DFT results

Cu5AuAl2 (space group Pbam)
functional: r²SCAN
volume-specific absorption cross-section σ_abs/V of a small sphere in H₂O (400–700 nm): 24 μm²/μm³
volume-specific absorption cross-section σ_abs/V of a small sphere in H₂O (700–1350 nm): 1.3 μm²/μm³

Ni₂As₃ (space group R3̄c)
functional: r²SCAN
volume-specific absorption cross-section σ_abs/V of a small sphere in H₂O (400–700 nm): 11 μm²/μm³
volume-specific absorption cross-section σ_abs/V of a small sphere in H₂O (700–1350 nm): 3.7 μm²/μm³

VMn5Ga2 (space group I4/mmm)
functional: r²SCAN
volume-specific absorption cross-section σ_abs/V of a small sphere in H₂O (400–700 nm): 15 μm²/μm³
volume-specific absorption cross-section σ_abs/V of a small sphere in H₂O (700–1350 nm): 4.6 μm²/μm³

Bi₄In₂YBa₂ (space group C2/m)
functional: r2SCAN+rVV10
volume-specific absorption cross-section σ_abs/V of a small sphere in H₂O (400–700 nm): 12 μm²/μm³
volume-specific absorption cross-section σ_abs/V of a small sphere in H₂O (700–1350 nm): 5.6 μm²/μm³